Neutral Ti on the Na site in trigonal Na2TiF6 (sodium fluorotitanate) (P-31m, trigonal) (27-atom supercell) was studied in r2SCAN+D3(BJ), where its M_tot per cell equals 3 μB. Within r2SCAN, neutral Fe on the La site in rhombohedral La2FeSnO6 (R-3, rhombohedral) (40-atom supercell) (remark: not the ground state) is found to have a M_tot per cell of 21 μB. The neutral Sc vacancy in monoclinic ScTaO4 (scandium orthotantalate) (P2/m, monoclinic) (24-atom supercell) was studied in optB88-vdW, where its M_tot per cell equals 3.001 μB and its maximum local spin moment equals 0.329 μB. Fe substituting for Si in chalcopyrite CdSiAs2 (I-42d) (10% Fe) was studied in N12, where its M_tot per cell equals 2 μB and its maximum local spin moment equals 1.961 μB. Within HISS, a Ni-for-vanadium substitution (site 1 of 4) in rhombohedral ZrTiV2N4 (R3m, rhombohedral) (dopant: Ni, 25%) (remark: doubtful: the cells may be in different spin or electronic states, so their differences needn't come from the stated change) is found to have a M_tot per cell of 6.5 μB. Within HSE06, a Pb-for-Al substitution (site 3 of 5) in rhombohedral Ga2Al5Sb7 (R3m, rhombohedral) (dopant: Pb, 6.67%) (remark: doubtful) is found to have a M_tot per cell of 0.999 μB. Within r2SCAN, a Cr-for-Ge substitution in chalcopyrite cadmium germanium diarsenide (substitution level 1/8) is found to have a M_tot per cell of 2 μB and a maximum local spin moment of 2.773 μB. Within N12, a Ni-for-vanadium substitution in orthorhombic vanadia (Pmmn, orthorhombic) (substitution level 1/8) is found to have a M_tot per cell of 0.999 μB and a maximum local spin moment of 0.859 μB. A P-for-As substitution in rhombohedral BaNi2As2O8 (R-3, rhombohedral) (substitution level 1/8) was studied in r2SCAN+rVV10, where its M_tot per cell equals 16 μB and its maximum local spin moment equals 1.695 μB. Within optB88-vdW, a Ru-for-In substitution in hexagonal InGaS3 (P61, hexagonal) (substitution level 1/6) (remark: doubtful: the moment doesn't fit the electron count, so bands are partly filled on this k-mesh) is found to have a M_tot per cell of 0.624 μB and a maximum local spin moment of 0.353 μB. Sb substituting for S (next to 3 Ba and 3 Ca) in Ba2CaS3 (P-3m1) (1 in 12) was studied in mBJ, where its M_tot per cell equals 1 μB and its maximum local spin moment equals 0.304 μB. A Cd-for-Cu substitution in orthorhombic CuSiO3 (copper(II) metasilicate) (Pmma, orthorhombic) (substitution level 1/8) was studied in r2SCAN (remark: not the ground state), where its M_tot per cell equals 7 μB and its maximum local spin moment equals 0.700 μB. Within r2SCAN, the neutral O vacancy (next to 1 V and 1 W) in tetragonal VNbW2O10 (P4mm, tetragonal) (28-atom supercell) (remark: doubtful: the moment doesn't fit the electron count, so bands are partly filled on this k-mesh) is found to have a M_tot per cell of 2.293 μB and a maximum local spin moment of 1.753 μB. A Sb-for-Ge substitution (site 1 of 2) in orthorhombic ZrTiGe2O8 (Cmm2, orthorhombic) (substitution level 1/4) was studied in BEEF-vdW, where its M_tot per cell equals 1 μB and its maximum local spin moment equals 0.405 μB. Within r2SCAN+D3(BJ)-ATM, a P-for-O substitution (site 2 of 2) in orthorhombic SrZrO3 (strontium zirconium oxide) (Pnma, orthorhombic) (dopant: P, 4.17%) is found to have a M_tot per cell of 1 μB and a maximum local spin moment of 0.486 μB. A Cl-for-Se substitution (site 1 of 5) in trigonal Zn6Se5Te (P3m1, trigonal) (dopant: Cl, 20%) was studied in rSCAN (remark: doubtful), where its M_tot per cell equals 0.412 μB and its maximum local spin moment equals 0.135 μB. Within TPSSh, neutral Ga on the As site (site 2 of 4) in monoclinic InGa5P2As4 (Cm, monoclinic) (36-atom supercell) (remark: doubtful) is found to have a M_tot per cell of 0.000 μB. Within PBEsol, the neutral Lu vacancy in hexagonal KLuO2 (P63/mmc, hexagonal) (32-atom supercell) (remark: doubtful: the moment doesn't fit the electron count, so bands are partly filled on this k-mesh) is found to have a M_tot per cell of 2.893 μB and a maximum local spin moment of 0.408 μB. A Ti-for-W substitution in monoclinic CaWO4 (calcium tungsten oxide) (C2/c, monoclinic) (substitution level 1/4) was studied in PBEsol, where its M_tot per cell equals 2 μB and its maximum local spin moment equals 0.382 μB. A Rh-for-Ni substitution in rhombohedral BaCo3NiO8 (R-3m, rhombohedral) (substitution level 1/4) was studied in r2SCAN+rVV10, where its M_tot per cell equals 3 μB and its maximum local spin moment equals 0.470 μB. Within LDA, the neutral Br vacancy in orthorhombic BaClBr (Pnma, orthorhombic) (24-atom supercell) (remark: doubtful) is found to have a M_tot per cell of 0.037 μB and a maximum local spin moment of 0.011 μB. Neutral H in an interstitial position in cubic Mg6TiO8 (Fm-3m, cubic) (30-atom supercell) was studied in PBEsol, where its M_tot per cell equals 1 μB and its maximum local spin moment equals 0.403 μB. Within LDA, an As-for-Se substitution in monoclinic Cs2CaSe2 (C2/c, monoclinic) (substitution level 1/12) is found to have a M_tot per cell of 1 μB and a maximum local spin moment of 0.782 μB. Within r2SCAN, Ir substituting for Sn in Ca2SnO4 (Pbam) (1 in 4) is found to have a M_tot per cell of 1 μB and a maximum local spin moment of 0.569 μB. Within r2SCAN, the neutral Mn vacancy (site 1 of 2) in monoclinic Co2Mn3O8 (C2/m, monoclinic) (26-atom supercell) is found to have a M_tot per cell of 1 μB and a maximum local spin moment of 2.841 μB. Within r2SCAN, a Mn-for-Cu substitution in tetragonal AgCu2PSe4 (I-42m, tetragonal) (substitution level 1/8) is found to have a M_tot per cell of 4.077 μB and a maximum local spin moment of 4.139 μB. Within HSE12s, an As-for-P substitution (9-fold site) in hexagonal Mn3Ru3ZnP4 (P-6m2, hexagonal) (substitution level 1/12) is found to have a M_tot per cell of 38.33 μB and a maximum local spin moment of 4.082 μB. A Fe-for-Si substitution in tetragonal silicon(IV) sulfide (dopant: Fe, 12.5%) was studied in r2SCAN, where its M_tot per cell equals 4 μB and its maximum local spin moment equals 3.174 μB. C substituting for N (next to 2 Al, 1 In, 1 Sc and 2 Y) in YScAlInN4 (Cm) (1 in 16) was studied in PBEsol, where its M_tot per cell equals 0.997 μB and its maximum local spin moment equals 0.238 μB. Within MS0, neutral Cu in an interstitial position in trigonal RbKTeF6 (P3, trigonal) (27-atom supercell) is found to have a M_tot per cell of 1 μB and a maximum local spin moment of 0.575 μB. Within r2SCAN, Cu substituting for V in tetragonal LaVO4 (I41/amd) (1 in 6) (remark: doubtful: two programs disagree under PBEsol) is found to have a M_tot per cell of 4 μB. Neutral Nb on the Te site (4-fold site) in trigonal NbCoTe2 (P3m1, trigonal) (36-atom supercell) was studied in r2SCAN+rVV10, where its M_tot per cell equals 5 μB and its maximum local spin moment equals 2.258 μB.